Simulation summary

Calculations on a lithium atom occupying a hafnium lattice site in monoclinic HfO2 (P21/c) (charge -3, atom: Hf with 7 O at 1.97 to 2.33 Å, 3.0 Å from the defect) with PBEsol ΔSCF on r²SCAN geometries (remark: such values missed their lab check, which had only other elements; the frozen core may make Hf's shifts 10 to 20% too large) yield a core-level Hf 4f binding-energy shift (relative to the perfect crystal) of -0.83 eV.
Calculations on a Hf atom (bonded to 6 O at 1.94 to 2.27 Å; 3.5 Å from the defect's centre; 1.2 Å into the amorphous HfO2 from the interface) at interstitial H (charge +1; 4.6 Å into the amorphous HfO2 from the interface) in a stack of amorphous HfO2 on amorphous SiO2 with HSE06 ΔSCF (remark: atoms' shifts narrowly missed their lab check; one small model of the interface; the frozen core made Hf's shifts 21% too large in test molecules) yield a core-level Hf 4f binding-energy shift (relative to the mean line inside the amorphous HfO2 without the defect) of 0.57 eV.
Calculations on a Hf atom (bonded to 7 O at 2.06 to 2.34 Å and 1 N at 2.75 Å; bonded to the added N; 3.4 Å into the amorphous HfO2 from the electrode's outer plane) at N on O's site (2.1 Å into the amorphous HfO2 from the electrode's outer plane) in a stack of TiN(001)/amorphous HfO2/TiN(001) with an excess of 5.2 O atoms nm⁻² with PBEsol ΔSCF on r²SCAN geometries (remark: atoms' shifts narrowly missed their lab check; one small model of the interface; the stack has a lower, rebuilt form; the shift's zero is unsure by a few tenths of an eV; the frozen core made Hf's shifts 21% too large in test molecules) yield a core-level Hf 4f binding-energy shift (relative to the mean line 3 to 5.5 Å from the metal in the amorphous HfO2 without the defect) of 0.51 eV, an initial-state part of the Hf 4f shift (relative to the mean line 3 to 5.5 Å from the metal in the amorphous HfO2 without the defect) of 0.69 eV and a final-state (screening) part of the Hf 4f shift (relative to the mean line 3 to 5.5 Å from the metal in the amorphous HfO2 without the defect) of -0.18 eV.
With r²SCAN ΔSCF, we obtain for an oxygen interstitial neighboring an oxygen interstitial in ordered Hf0.5Zr0.5O2 (Pc) (polar orthorhombic phase, Hf and Zr in alternate (001) planes, charge +2, on the O site with 2 Hf at 2.04 to 2.13 Å and 1 Zr at 2.17 Å and the O site with 2 Zr at 2.04 to 2.16 Å and 1 Hf at 2.13 Å, atom: Hf with 8 O at 2.01 to 2.69 Å, 2.1 Å from the defect) (remark: such values missed their lab check, which had only other elements; the frozen core may make Hf's shifts 10 to 20% too large) a core-level Hf 4f binding-energy shift (relative to the perfect crystal) of 0.34 eV, an initial-state part of the Hf 4f shift (relative to the perfect crystal) of 0.34 eV and a final-state (screening) part of the Hf 4f shift (relative to the perfect crystal) of 0.00 eV.
Calculations on a Hf atom (bonded to 7 O at 2.04 to 2.38 Å; 2.9 Å from the defect's centre; 3.2 Å into the amorphous HfO2 from the interface) at an O vacancy (charge +2; 1.7 Å into the amorphous HfO2 from the interface) in a stack of amorphous HfO2 on amorphous Al2O3 with PBEsol ΔSCF on HSE06 geometries (remark: atoms' shifts narrowly missed their lab check; one small model of the interface; includes a wider rearrangement of the stack; the frozen core made Hf's shifts 21% too large in test molecules) yield a core-level Hf 4f binding-energy shift (relative to the same atom without the defect) of 0.26 eV, an initial-state part of the Hf 4f shift (relative to the same atom without the defect) of 0.27 eV and a final-state (screening) part of the Hf 4f shift (relative to the same atom without the defect) of -0.01 eV.